First-principles data

HSE predicts that the Al_Ni defect in TiRh2Ni (space group P4/mmm, No. 123) (1 of 8 replaced) has a DOS within ~0.4 eV of E_F of 0.585 states/eV per atom.
r²SCAN predicts that the (110) surface of Fe4PdNi5 (space group Pmmm) (4.1 Å film) (remark: doubtful: it includes the strain energy of another functional's geometry) has an E_surf of 2.05 J m-2.
HSE predicts that the Po_Te defect in Ag2TeS2Se (space group Cc, No. 9) (1 of 8 replaced) has a theoretical width of the largest electronic gap close to E_F of 2.328 eV and a theoretical occupied-unoccupied gap of 2.328 eV.
PET-OMAD-S (machine-learned potential) gives the Cu_Hg defect in zinc blende HgSe (1 of 16 replaced) a substitutional energy of 0.43 eV.
r2SCAN+rVV10 predicts that a (11-20)-oriented surface of Mn2SnF6 (space group P-31m, No. 162) (11.1 Å thick layer) has an E_vac − E_CBM of 2.41 eV.
MACE-MPA-0+D3(BJ) (machine-learned potential) predicts that the Ge_Al defect (site 2 of 3) in Ga5Al3Sb8 (space group Cm, No. 8) (1 of 6 replaced) has a substitutional energy of 0.74 eV.
HISS predicts that Ba2MgAu (space group R3m) has a DOS within ~0.2 eV of E_F of 0.734 states/eV per atom and an average electron speed at the Fermi level of 4.445 10⁵ m/s.
HSEsol gives a (100)-oriented surface of In2GaP2As (space group I-4m2, No. 119) (6.1 Å thick layer) (remark: doubtful: it includes the strain energy of another functional's geometry) an E_surf of 0.78 J m-2.
LDA gives the (001) surface of U2RuC2 (space group I4/mmm) (6.2 Å film) (remark: doubtful) a net magnetic moment μ of 0.29 Bohr magnetons per atom.
r²SCAN predicts that a (110)-oriented surface of CoPtCuAl5 (space group P4mm, No. 99) (4.0 Å thick layer) has a DOS within ~0.2 eV of E_F of 0.490 states/eV per atom, a spin polarization P close to the Fermi level of -9.46 % and a largest local spin magnetic moment μ_spin of 1.247 μ_B.
PBEsol+DMFT gives CuCoNiS4 (space group Imma) a largest lasting magnetic moment of any d shell in the paramagnetic regime of 0.092 μ_B and a largest unscreened (instantaneous) d-shell local moment of 1.295 μ_B.
GGA-PBEsol gives the Sb_Ti defect in Ti2GaN MAX phase (1 of 16 replaced) a DOS within ~0.4 eV of E_F of 0.455 states/eV per atom.
HSEsol predicts that Sc2InS (space group R-3m, No. 166) has a DOS within ~0.4 eV of E_F of 0.378 states/eV per atom.
r²SCAN gives a slab cut parallel to the (110) plane of TiNbO4 (film thickness ca. 7 Å, Miller indices {100} in the underlying tetragonal lattice, S substitution at the outermost O positions) a workfunction of 5.66 eV.
HSE gives a neutral Ge-on-Te antisite (next to 3 Ag and 3 Sb) in Ag4GeSb3Te8 (space group R-3m) (32-atom cell) a DOS within ~0.4 eV of E_F of 0.288 states/eV per atom.
HISS+SOC gives a (100)-oriented surface of beta-RbSiH3 (13.8 Å thick layer) an E_vac − E_CBM of 1.59 eV.
HSE predicts that the As_Se defect (next to 2 Ti and 1 Zr) in a sheet of HfZrTi2Se8 (1 of 32 replaced) (remark: doubtful: a missing or small moment may come from starting with too little spin, or none) has a theoretical width of the largest electronic gap close to E_F of 0.526 eV and a theoretical occupied-unoccupied gap of 0.000 eV.
r2SCAN+SOC gives a (110)-oriented surface of Sc2PdAu (space group P4/mmm, No. 123) (7.0 Å thick layer) a DOS within ~0.2 eV of E_F of 0.685 states/eV per atom.
GGA-PBEsol predicts that a (110)-oriented surface of MoMnFeGa (space group F-43m, No. 216) (4.1 Å thick layer) has a DOS within ~0.2 eV of E_F of 1.190 states/eV per atom, a spin polarization P close to the Fermi level of -8.52 % and a largest local spin magnetic moment μ_spin of 2.440 μ_B.
GGA-PBEsol predicts that FeCo4Pd3Pt2 (space group Pmmm) has a DOS within ~0.4 eV of E_F of 1.119 states/eV per atom, a spin polarization P close to the Fermi level of -62.83 %, a largest local spin magnetic moment μ_spin of 2.953 μ_B and a FeCo4Pt5–FeCo4Pd5 mixing energy (Pmmm endmembers as reference) of -5.012 meV atom⁻¹.
r²SCAN gives the neutral V_Co defect in ScCo2In (space group P4/mmm, No. 123) (vs. pure elements, 32 atoms/cell) an energy of formation of 0.38 eV.
HSE12s predicts that a (110)-oriented surface of Fe4PtNi (space group Pmmm, No. 47) (4.2 Å thick layer) has a net magnetic moment μ of 2.49 Bohr magnetons per atom.
HSE gives a (110)-oriented surface of ScInZnSe3 (space group Cmcm, No. 63) (11.2 Å thick layer) an E_vac − E_CBM of 3.22 eV.
GGA-PBEsol gives CeFeSi (space group P4/nmm, No. 129) a lattice parameter along the a axis of 3.992 Å and a c lattice constant of 6.568 Å. In the lab, it shows a = 4.062, c = 6.752 Å (tetragonal, X-ray diffraction).
GGA-PBEsol predicts that BaCa4Te5 (space group C2/m) (remark: doubtful) has an electron effective mass of 0.35 m0.
HSE predicts that a (010)-oriented surface of HfO2 (space group Pmn21, No. 31) (10.2 Å thick layer) has a theoretical smallest direct gap of 5.776 eV. As measured, bulk HfO2 (phase not stated) has a smallest direct gap of 5.9 eV.
r2SCAN+SOC gives Ta2NbGa2 (space group P4/mbm, No. 127) a DOS within ~0.4 eV of E_F of 0.348 states/eV per atom.
GGA-PBEsol predicts that Pt2Co3NiCu6 (space group Cm, No. 8) has a cell volume per atom of 11.8 Å³ per atom.
r²SCAN gives the Zr_Sc defect (site 1 of 3) in Sc6AlN7 (space group I4/mmm, No. 139) (16.7% Zr-doped) a lattice parameter along the a axis of 3.165 Å, a c lattice constant of 31.11 Å, an average nearest-neighbor distance at the 6-coordinate dopant site of 2.226 Å and a volume change per atom of 1.101 %.
HSE gives In substituting for Nb in Nb4N5 (space group I4/m) (1 in 16) a DOS within ~0.4 eV of E_F of 0.126 states/eV per atom.
r²SCAN predicts that the neutral V_Sc defect in Mg7Sc (space group Fm-3m, No. 225) (64 atoms per supercell) has an average outward breathing displacement of the defect's nearest neighbours of -0.003 Å and a largest displacement of a host atom of 0.024 Å.
GGA-PBEsol gives Rb2KCu3As2 (space group R-3m, No. 166) a bulk modulus of 25 GPa.